Calculated properties

zincblende ZnSe (F-43m, No. 216), migration of the Na interstitial, path: the lowest for long-range travel, charge +1
functional: DFT (r2SCAN)
remark: not checked against measurements
lowest eigenvalue of the saddle-point elastic dipole tensor relative to the orientation-averaged ground state (positive for lattice expansion): -2.0 eV
intermediate principal component of the activation elastic dipole, saddle point minus orientation-averaged ground state (positive if it expands the crystal): 4.9 eV
largest principal value of the saddle-point elastic dipole tensor relative to the orientationally averaged ground-state dipole tensor (positive for lattice expansion): 4.9 eV

quartz-type GeO2, migration of the Mg interstitial, path: the lowest for long-range travel along one line, charge +2
functional: DFT-PBEsol
remark: a rival form or path lies close; not checked against measurements
lowest eigenvalue of the saddle-point elastic dipole tensor relative to the orientation-averaged ground state (positive for lattice expansion): -3.1 eV
intermediate principal component of the activation elastic dipole, saddle point minus orientation-averaged ground state (positive if it expands the crystal): -1.8 eV
largest principal value of the saddle-point elastic dipole tensor relative to the orientationally averaged ground-state dipole tensor (positive for lattice expansion): 4.6 eV

3C-SiC (F-43m), S migration by the vacancy mechanism, path: the lowest for long-range travel, on Si's site, paired with a vacancy of Si, charge 0
functional: DFT-PBEsol
remark: not checked against measurements
lowest eigenvalue of the saddle-point elastic dipole tensor relative to the orientation-averaged ground state (positive for lattice expansion): -10.1 eV
intermediate principal component of the activation elastic dipole, saddle point minus orientation-averaged ground state (positive if it expands the crystal): 0.9 eV
largest principal value of the saddle-point elastic dipole tensor relative to the orientationally averaged ground-state dipole tensor (positive for lattice expansion): 14.7 eV

rhombohedral LaAlO3 (R-3c), Be migration by the interstitial mechanism, path: the lowest for long-range travel, charge +2
functional: DFT-PBEsol
remark: rough, as the host's stress is far from linear; a rival form or path lies close; not checked against measurements
lowest eigenvalue of the saddle-point elastic dipole tensor relative to the orientation-averaged ground state (positive for lattice expansion): -12.4 eV
intermediate principal component of the activation elastic dipole, saddle point minus orientation-averaged ground state (positive if it expands the crystal): -3.2 eV
largest principal value of the saddle-point elastic dipole tensor relative to the orientationally averaged ground-state dipole tensor (positive for lattice expansion): 19.9 eV

cubic Y2O3, vacancy-mediated Ga diffusion on the Y sublattice, path: the lowest for long-range travel, charge -3
functional: hybrid DFT (HSE06)
remark: a rival form or path lies close; not checked against measurements
lowest eigenvalue of the saddle-point elastic dipole tensor relative to the orientation-averaged ground state (positive for lattice expansion): -3.5 eV
intermediate principal component of the activation elastic dipole, saddle point minus orientation-averaged ground state (positive if it expands the crystal): 13.5 eV
largest principal value of the saddle-point elastic dipole tensor relative to the orientationally averaged ground-state dipole tensor (positive for lattice expansion): 16.4 eV

CaF2 (Fm-3m), Cr migration by the interstitial mechanism, path: the lowest for long-range travel, charge +1
functional: hybrid DFT (HSE06)
remark: depends on the cell's size; the supercell may bias an open shell's anisotropy; not checked against measurements
lowest eigenvalue of the saddle-point elastic dipole tensor relative to the orientation-averaged ground state (positive for lattice expansion): 0.0 eV
intermediate principal component of the activation elastic dipole, saddle point minus orientation-averaged ground state (positive if it expands the crystal): 8.5 eV
largest principal value of the saddle-point elastic dipole tensor relative to the orientationally averaged ground-state dipole tensor (positive for lattice expansion): 14.6 eV

wurtzite ZnO, migration of the S interstitial, path: the lowest for long-range travel, charge 0
functional: DFT (r2SCAN)
remark: a rival form or path lies close; not checked against measurements
lowest eigenvalue of the saddle-point elastic dipole tensor relative to the orientation-averaged ground state (positive for lattice expansion): -2.8 eV
intermediate principal component of the activation elastic dipole, saddle point minus orientation-averaged ground state (positive if it expands the crystal): -2.2 eV
largest principal value of the saddle-point elastic dipole tensor relative to the orientationally averaged ground-state dipole tensor (positive for lattice expansion): 5.7 eV

m-ZrO2, migration of the Ge interstitial, path: the lowest for long-range travel within one plane, charge 0
functional: DFT-PBEsol
remark: a rival form or path lies close; not checked against measurements
lowest eigenvalue of the saddle-point elastic dipole tensor relative to the orientation-averaged ground state (positive for lattice expansion): -0.9 eV
intermediate principal component of the activation elastic dipole, saddle point minus orientation-averaged ground state (positive if it expands the crystal): 4.7 eV
largest principal value of the saddle-point elastic dipole tensor relative to the orientationally averaged ground-state dipole tensor (positive for lattice expansion): 27.2 eV

cubic BN, vacancy-mediated Sn diffusion on the B sublattice, path: the lowest for long-range travel, charge -2
functional: DFT-PBEsol
remark: not checked against measurements
lowest eigenvalue of the saddle-point elastic dipole tensor relative to the orientation-averaged ground state (positive for lattice expansion): -9.5 eV
intermediate principal component of the activation elastic dipole, saddle point minus orientation-averaged ground state (positive if it expands the crystal): -1.3 eV
largest principal value of the saddle-point elastic dipole tensor relative to the orientationally averaged ground-state dipole tensor (positive for lattice expansion): 18.6 eV

rutile SnO2 (P42/mnm, No. 136), migration of the Br interstitial, path: the lowest for long-range travel along one line, charge +1
functional: DFT (r2SCAN)
remark: a rival form or path lies close; not checked against measurements
lowest eigenvalue of the saddle-point elastic dipole tensor relative to the orientation-averaged ground state (positive for lattice expansion): -15.8 eV
intermediate principal component of the activation elastic dipole, saddle point minus orientation-averaged ground state (positive if it expands the crystal): -9.0 eV
largest principal value of the saddle-point elastic dipole tensor relative to the orientationally averaged ground-state dipole tensor (positive for lattice expansion): 16.2 eV

sinoite (Si2N2O), migration of the S interstitial, path: the lowest for long-range travel along one line, charge 0
functional: DFT (r2SCAN)
remark: a rival form or path lies close; not checked against measurements
lowest eigenvalue of the saddle-point elastic dipole tensor relative to the orientation-averaged ground state (positive for lattice expansion): 1.7 eV
intermediate principal component of the activation elastic dipole, saddle point minus orientation-averaged ground state (positive if it expands the crystal): 4.1 eV
largest principal value of the saddle-point elastic dipole tensor relative to the orientationally averaged ground-state dipole tensor (positive for lattice expansion): 24.6 eV

MgO (Fm-3m, No. 225), migration of the Pt interstitial, path: the lowest for long-range travel, charge 0
functional: DFT-PBEsol
remark: not checked against measurements
lowest eigenvalue of the saddle-point elastic dipole tensor relative to the orientation-averaged ground state (positive for lattice expansion): -4.9 eV
intermediate principal component of the activation elastic dipole, saddle point minus orientation-averaged ground state (positive if it expands the crystal): -0.2 eV
largest principal value of the saddle-point elastic dipole tensor relative to the orientationally averaged ground-state dipole tensor (positive for lattice expansion): 6.1 eV

cubic InP (F-43m, No. 216), migration of the Ni interstitial, path: the lowest for long-range travel, charge 0
functional: hybrid DFT (HSE06)
remark: the same calculation in r2SCAN missed its lab check
lowest eigenvalue of the saddle-point elastic dipole tensor relative to the orientation-averaged ground state (positive for lattice expansion): -3.0 eV
intermediate principal component of the activation elastic dipole, saddle point minus orientation-averaged ground state (positive if it expands the crystal): -3.0 eV
largest principal value of the saddle-point elastic dipole tensor relative to the orientationally averaged ground-state dipole tensor (positive for lattice expansion): 4.5 eV

cubic GaAs, migration of the Mn interstitial, path: the lowest for long-range travel, charge +1
functional: DFT (r2SCAN)
remark: a rival form or path lies close; this method missed its lab check
lowest eigenvalue of the saddle-point elastic dipole tensor relative to the orientation-averaged ground state (positive for lattice expansion): -1.6 eV
intermediate principal component of the activation elastic dipole, saddle point minus orientation-averaged ground state (positive if it expands the crystal): 1.7 eV
largest principal value of the saddle-point elastic dipole tensor relative to the orientationally averaged ground-state dipole tensor (positive for lattice expansion): 3.0 eV

rock-salt TaC (Fm-3m), F migration by the interstitial mechanism, path: the lowest for long-range travel
functional: RPBE
remark: not checked against measurements
lowest eigenvalue of the saddle-point elastic dipole tensor relative to the orientation-averaged ground state (positive for lattice expansion): 1.3 eV
intermediate principal component of the activation elastic dipole, saddle point minus orientation-averaged ground state (positive if it expands the crystal): 1.3 eV
largest principal value of the saddle-point elastic dipole tensor relative to the orientationally averaged ground-state dipole tensor (positive for lattice expansion): 1.9 eV

fcc Au, vacancy-mediated Ta diffusion on the Au sublattice, path: the lowest for long-range travel
functional: DFT (r2SCAN)
remark: the same calculation in PBEsol missed its lab check
lowest eigenvalue of the saddle-point elastic dipole tensor relative to the orientation-averaged ground state (positive for lattice expansion): 0.5 eV
intermediate principal component of the activation elastic dipole, saddle point minus orientation-averaged ground state (positive if it expands the crystal): 2.3 eV
largest principal value of the saddle-point elastic dipole tensor relative to the orientationally averaged ground-state dipole tensor (positive for lattice expansion): 8.7 eV